DFT results

A Ta-for-Ga substitution in GaP (charge 0, spin 1, about Td symmetry, nucleus: Ta with 4 P at 2.42 to 2.43 Å, part of the defect and with the most spin) was studied in DD-PBE0 on HSE06 geometries (remark: transition-metal guests' couplings missed their lab check; the orbital term is left out, and may be large; the isotropic part lacks core polarization), where its A_dip(¹⁸¹Ta) (A∥ = A_iso + 2A_dip) equals 0.00 MHz.
A Ta-for-Zr substitution complexed with a Ca-for-Zr substitution in m-ZrO2 (charge -2, spin 1/2, about C1 symmetry, nucleus: Ta with 7 O at 1.97 to 2.25 Å, part of the defect and with the most spin) was studied in r2SCAN on HSE06 geometries (remark: transition-metal guests' couplings missed their lab check; the orbital term is left out, and may be large; the isotropic part lacks core polarization; in a test radical the isotropic part was over 25% off the all-electron value), where its A_dip(¹⁸¹Ta) (A∥ = A_iso + 2A_dip) equals -52.4 MHz.